Crystal & Case & Theory & Remark & Result \\
\hline
bare Mo(110) & surface Mo atom (bonded to 10 Mo, and to N of the adsorbate; 0.2 Å above the adsorbate-free surface's top heavy atom; one of 3 alike) beside intact adsorbed Hf(NEtMe)4, coverage 0.65 per nm² & PBEsol ΔSCF on r2SCAN+rVV10 geometries & its lab check passed, but had no case like this & Mo 3d5/2 core-level binding energy (CLBE, Fermi-level reference, aligned to one measured peak) 227.77 eV; Mo 3d5/2 core-level shift with respect to the substrate line -0.13 eV \\
clean anatase TiO$_2$(101) surface & Mo atom (bonded to 6 C) of intact adsorbed Mo(CO)6, coverage 0.86 per nm² & HSE06 ΔSCF on r2SCAN+rVV10 geometries & its lab check passed, but had no case like this; its calibration, in a metal, may not carry over; less sure for a transition metal in a compound & Mo 3d5/2 core ionization energy (relative to the vacuum level of the surface with no adsorbate, calibrated using one experimental peak) 234.66 eV \\